Simulation summary

[DFT (PBEsol)] ordered SnGe₁.₅Si₀.₅N₄ [R3m, #160] (remark: doubtful: two programs disagree under PBEsol): formation energy = -0.09 eV per atom
[TM] Zr3S2Se4 [P-3m1]: calculated band gap = 0.45 eV
[r2SCAN meta-GGA] ordered In₀.₅Al₀.₅Au [P4/mmm, #123]: density of states within about 0.2 eV of the Fermi level = 0.349 states/eV per atom, mean Fermi velocity = 11.75 10⁵ m/s, Drude plasma energy (mean over directions) = 9.296 eV, Drude plasma energy (in the basal plane) = 9.173 eV, Drude plasma energy (along c) = 9.537 eV, resistivity times mean free path, ρλ (mean over directions) = 7.750 10⁻¹⁶ Ω m²
[r2SCAN+rVV10] GeIBr₂ [C2/m, #12], external pressure of 2 GPa: calculated smallest direct gap = 2.446 eV
[DFT-LDA] ordered Sn₀.₂₅Si₀.₇₅ [R3m, #160]: formation energy = 0.13 eV per atom
[HISS] TiWSi [P4/nmm, #129]: calculated band gap = 0.00 eV
[DFT (PBEsol)] MgTiPdIn [F-43m]: elastic constant C44 = 62.56 GPa, Drude plasma energy (mean over directions) = 3.955 eV, resistivity times mean free path, ρλ (mean over directions) = 13.89 10⁻¹⁶ Ω m², Poisson's ratio (Hill average) = 0.386
[r2SCAN+rVV10] lonsdaleite (C) [P6₃/mmc, #194], 2H diamond input geometry: calculated band gap = 3.50 eV; vs measured: C (phase not stated): band gap 5.5 eV (293 K, insulating carbon)
[PET-MAD-S 1.6 (machine-learned potential)] SrAuSb [P6̄m2, #187]: shear modulus (Hill average) = 29.73 GPa, Young's modulus (Hill average) = 74.81 GPa, elastic constant C11 = 127.1 GPa, elastic constant C12 = 58.25 GPa, elastic constant C13 = 20.01 GPa, elastic constant C33 = 61.06 GPa
[DFT (PBEsol)] Zr₂PdSi₂ [P4/mbm, #127]: density of states within about 0.2 eV of the Fermi level = 0.408 states/eV per atom, shear modulus (Hill average) = 95.11 GPa, Young's modulus (Hill average) = 239.1 GPa, elastic constant C11 = 265.8 GPa, elastic constant C12 = 103.5 GPa, elastic constant C13 = 123.3 GPa
[PET-OMAD-S (machine-learned potential)] CsGaSe₂ [C2/c, #15] (remark: without LO-TO splitting): highest zone-center phonon = 279 cm⁻¹
[HSE06 hybrid DFT] MnRhPtAl [F4̄3m, #216] (remark: without LO-TO splitting): highest zone-center phonon = 277 cm⁻¹